Simulation summary

[DFT-r2SCAN] cubic La-Yb compound La3Yb (Pm-3m, no. 221): heat of formation = 0.01 eV per atom
[DFT-r2SCAN] rhombohedral potassium lanthanum telluride (KLaTe2) (R-3m, no. 166): r2SCAN high-frequency relative permittivity = 5.66
[DFT-HSE06] monoclinic Sr2(O2)(OH)2 (C2/m, no. 12): calculated band gap = 4.79 eV
[DFT-r2SCAN] BaIr3Ga2 (P6/mmm): heat of formation = -0.49 eV per atom
[r²SCAN+rVV10] tetragonal Zr-Zn compound Zr2Zn (I4/mmm, no. 139): crystal density = 6.79 g/cm³, decomposition energy ΔE_d (compound minus competing phases) = 22 meV/atom, cohesive energy = 4.74 eV per atom, total DOS at the Fermi energy = 0.95 per eV per atom
[G₀W₀@r²SCAN, before the exciton] cubic SrPbAlNbO6 (F-43m, no. 216): calculated G0W0 band gap without excitonic effects = 4.73 eV
[r²SCAN+D4] α-BiBr (C2/m): heat of formation = -0.54 eV per atom
[DFT-r2SCAN] Cs2Sr(N3)4 (Cmcm): crystal density = 3.18 g/cm³, decomposition energy ΔE_d (compound minus competing phases) = 30 meV/atom, cohesive energy = 4.25 eV per atom